Simulation summary

Ba4IrGa in C2/c by r²SCAN -> field gradient Vzz (Ir) -13.9 ×10²¹ V/m², field gradient's asymmetry (Ir) 0.22, quadrupole coupling size (Ir) 274 MHz, highest NQR line (Ir) 138 MHz, field gradient's asymmetry (Ga) 0.01
Au2YLa2 in P4/mbm by r²SCAN -> field gradient Vzz (Au) 31.8 ×10²¹ V/m², field gradient's asymmetry (Au) 0.62, quadrupole coupling size (Au) 421 MHz, highest NQR line (Au) 223 MHz
AuTi2Zr in P42/mmc by r²SCAN -> field gradient Vzz (Au) -3.09 ×10²¹ V/m², field gradient's asymmetry (Au) 0.39, quadrupole coupling size (Au) 40.9 MHz, highest NQR line (Au) 20.9 MHz
Pt6UY in P4/mmm by r²SCAN -> field gradient Vzz (Y) 0.18 ×10²¹ V/m²
SrMgZrPt2 in I-4m2 by r²SCAN -> field gradient Vzz (Pt) -26.7 ×10²¹ V/m², field gradient's asymmetry (Pt) 0.56
AuTbGe in P63mc by r²SCAN -> field gradient Vzz (Au) 21.2 ×10²¹ V/m², field gradient's asymmetry (Au) 0.00, quadrupole coupling size (Au) 280 MHz, highest NQR line (Au) 140 MHz
PtSiBi in R-3m by r2SCAN+rVV10 -> field gradient Vzz (Pt) 6.66 ×10²¹ V/m², field gradient's asymmetry (Pt) 0.00
Pt2NiCo in P4/mmm by r²SCAN -> field gradient Vzz (Pt) 8.55 ×10²¹ V/m², field gradient's asymmetry (Pt) 0.00
Rh5PtGa6 in Immm by r²SCAN -> field gradient Vzz (Pt) 12.8 ×10²¹ V/m², field gradient's asymmetry (Pt) 0.18
La5Au2C2 in Pbam by r²SCAN -> field gradient Vzz (Au) 28.6 ×10²¹ V/m², field gradient's asymmetry (Au) 0.67, quadrupole coupling size (Au) 378 MHz, highest NQR line (Au) 203 MHz
BiPt2Ca5 in I4/mcm by r²SCAN -> field gradient Vzz (Pt) -15.1 ×10²¹ V/m², field gradient's asymmetry (Pt) 0.59
Al3Ir in P42/mnm by r²SCAN -> field gradient Vzz (Ir) 2.81 ×10²¹ V/m², field gradient's asymmetry (Ir) 0.54, quadrupole coupling size (Ir) 55.5 MHz, highest NQR line (Ir) 29.0 MHz
EuPd2Pt3 in P6/mmm by r²SCAN -> field gradient Vzz (Eu) -3.70 ×10²¹ V/m², field gradient's asymmetry (Eu) 0.40, quadrupole coupling size (Eu) 80.7 MHz, highest NQR line (Eu) 23.5 MHz
Zn6Au3Ir in P21/m by r²SCAN -> field gradient Vzz (Ir) -5.73 ×10²¹ V/m², field gradient's asymmetry (Ir) 0.83, quadrupole coupling size (Ir) 113 MHz, highest NQR line (Ir) 62.8 MHz
Ga3In4AuBa2 in P-4m2 by r²SCAN -> field gradient Vzz (Au) -10.8 ×10²¹ V/m², field gradient's asymmetry (Au) 0.00
Hg2GePo4 in I-4 by r2SCAN+rVV10 -> field gradient Vzz (Ge) -0.26 ×10²¹ V/m², quadrupole coupling size (Ge) 1.25 MHz, highest NQR line (Ge) 0.209 MHz